Simulation summary

the V_As + 2F defect close to the interface of Al2O3 on In0.5Ga0.5As(001) with cation termination (distance into In0.5Ga0.5As from interface 1: 2.0 Å (upper cation-terminated (001) face of In0.5Ga0.5As, Al2O3 overlayer)) was studied in TASK (remark: one site in one model; shallow levels aren't counted), where its charge state with minimum formation energy at the In0.5Ga0.5As VBM equals 1 e and its q (EF at In0.5Ga0.5As CBM) equals -1 e.

Ga_As near the interface of pseudomorphic In0.5Ga0.5As on InP(001) (9.6 Å deep in In0.5Ga0.5As from interface 2, site coordinated by 2 Ga and 2 In) was studied in TASK (remark: one site in one model; shallow levels aren't counted), where its charge state with minimum formation energy at the In0.5Ga0.5As VBM equals 0.00 e and its q (EF at In0.5Ga0.5As CBM) equals -2 e.